Simulation summary

phonons alone in PBEsol, at 300 K, with spin-orbit coupling gives YbPb in P4/mmm an electron-phonon resistivity at 300 K (SOC included) of 18.00 μΩ-cm.
phonons alone in PBEsol, at 300 K, with spin-orbit coupling predicts that KWO₃ in Pm-3m has an electron-phonon resistivity at 300 K (SOC included) of 6.49 μΩ-cm and a conduction-electron mean free path at 300 K with spin-orbit effects included of 23.8 nm.
phonons alone in PBEsol, at 300 K, with spin-orbit coupling gives LiPtH₂ in R-3m an electron-phonon resistivity at 300 K (SOC included) of 5.95 μΩ-cm and a conduction-electron mean free path at 300 K with spin-orbit effects included of 27.7 nm.
phonons alone in PBEsol, at 300 K, with spin-orbit coupling predicts that AlB2-type ThAl₂ has an electron-phonon resistivity at 300 K (SOC included) of 21.90 μΩ-cm and a conduction-electron mean free path at 300 K with spin-orbit effects included of 26.6 nm.
phonons alone in PBEsol, at 300 K, with spin-orbit coupling gives ThRh₃B in Pm-3m an electron-phonon resistivity at 300 K (SOC included) of 14.18 μΩ-cm and a conduction-electron mean free path at 300 K with spin-orbit effects included of 58.0 nm.
phonons alone in PBEsol, at 300 K, with spin-orbit coupling gives LiPt₂Be in Fm-3m an electron-phonon resistivity at 300 K (SOC included) of 2.98 μΩ-cm and a conduction-electron mean free path at 300 K with spin-orbit effects included of 35.3 nm.
phonons alone in PBEsol, at 300 K, with spin-orbit coupling predicts that Li2PtH2 in I4/mmm has an electron-phonon resistivity at 300 K (SOC included) of 7.50 μΩ-cm and a conduction-electron mean free path at 300 K with spin-orbit effects included of 39.5 nm.
phonons alone in PBEsol, at 300 K, with spin-orbit coupling predicts that MgZrIr2 in Fm-3m has an electron-phonon resistivity at 300 K (SOC included) of 11.58 μΩ-cm and a conduction-electron mean free path at 300 K with spin-orbit effects included of 82.0 nm.
phonons alone in PBEsol, at 300 K, with spin-orbit coupling gives TcOsAl₂ in P4/nmm an electron-phonon resistivity at 300 K (SOC included) of 31.74 μΩ-cm and a conduction-electron mean free path at 300 K with spin-orbit effects included of 6.0 nm.
phonons alone in PBEsol, at 300 K, with spin-orbit coupling gives Pt₂CuZn in Fm-3m an electron-phonon resistivity at 300 K (SOC included) of 3.03 μΩ-cm and a conduction-electron mean free path at 300 K with spin-orbit effects included of 52.9 nm.
phonons alone in PBEsol, at 300 K, with spin-orbit coupling predicts that Li₂PdAu in P4/mmm has an electron-phonon resistivity at 300 K (SOC included) of 4.30 μΩ-cm and a conduction-electron mean free path at 300 K with spin-orbit effects included of 26.7 nm.